Simulation summary

When SC16 GaAs (space group Pa-3) is calculated with DFT-PBEsol (remark: doubtful: two programs disagree under PBEsol), the ν$_H$ is 0.234. In the lab, GaAs (F-43m) shows a Poisson's ratio of 0.24.
We ran optPBE-vdW on TiPd7 (space group Fm-3m) (at 3 GPa) and found that its ν$_H$ is 0.345, its polycrystalline longitudinal sound velocity is 4.968 km s⁻¹, its transverse sound velocity v$_t$ of the polycrystalline aggregate is 2.418 km s⁻¹ and its θ$_D$ from elastic constants is 327.0 K.
When Pb$_3$Ge$_2$Sn (space group I$\bar{4}$m2, #119) is calculated with DFT (r2SCAN) (remark: doubtful: two programs disagree under PBEsol), the ν$_H$ is 0.321, the transverse sound velocity v$_t$ of the polycrystalline aggregate is 1.508 km s⁻¹ and the θ$_D$ from elastic constants is 155.2 K.
We ran DFT-PBEsol on TaRhNi4 (space group F-43m) and found that its ν$_H$ is 0.294, its polycrystalline longitudinal sound velocity is 5.946 km s⁻¹, its transverse sound velocity v$_t$ of the polycrystalline aggregate is 3.210 km s⁻¹ and its θ$_D$ from elastic constants is 468.5 K.
When Hf7Te (space group Fm-3m) is calculated with BEEF-vdW, the ν$_H$ is 0.302, the polycrystalline longitudinal sound velocity is 3.660 km s⁻¹, the transverse sound velocity v$_t$ of the polycrystalline aggregate is 1.951 km s⁻¹ and the θ$_D$ from elastic constants is 231.4 K.
We ran DFT-PBEsol on Hf$_6$GeSi (space group Pm$\bar{3}$, #200) and found that its ν$_H$ is 0.313, its polycrystalline longitudinal sound velocity is 3.929 km s⁻¹, its transverse sound velocity v$_t$ of the polycrystalline aggregate is 2.049 km s⁻¹ and its θ$_D$ from elastic constants is 255.3 K.
We ran AM05 on ReMn2Ga (space group Fm-3m) and found that its ν$_H$ is 0.320, its polycrystalline longitudinal sound velocity is 5.938 km s⁻¹, its transverse sound velocity v$_t$ of the polycrystalline aggregate is 3.058 km s⁻¹ and its θ$_D$ from elastic constants is 445.1 K.
When Nb$_2$WMoCo$_8$ intermetallic (space group P3m1, #156) is calculated with DFT (r2SCAN), the ν$_H$ is 0.306, the polycrystalline longitudinal sound velocity is 6.386 km s⁻¹, the transverse sound velocity v$_t$ of the polycrystalline aggregate is 3.374 km s⁻¹ and the θ$_D$ from elastic constants is 489.8 K.
We ran PBEsol+D3(BJ)-ATM on strontium hexafluorogermanate (space group Fm$\bar{3}$m, #225) and found that its ν$_H$ is 0.334.
When ZrRuFeGe (space group F-43m) is calculated with DFT (r2SCAN), the ν$_H$ is 0.290, the polycrystalline longitudinal sound velocity is 6.140 km s⁻¹, the transverse sound velocity v$_t$ of the polycrystalline aggregate is 3.339 km s⁻¹ and the θ$_D$ from elastic constants is 456.0 K.
We ran DFT (r2SCAN) on MgWMn2B4 (space group Pmmm, #47) (remark: doubtful) and found that its ν$_H$ is 0.211 and its polycrystalline longitudinal sound velocity is 7.077 km s⁻¹.
When LiZrRhSn intermetallic (space group F$\bar{4}$3m, #216) is calculated with DFT (r2SCAN), the ν$_H$ is 0.277, the polycrystalline longitudinal sound velocity is 5.367 km s⁻¹, the transverse sound velocity v$_t$ of the polycrystalline aggregate is 2.983 km s⁻¹ and the θ$_D$ from elastic constants is 386.3 K.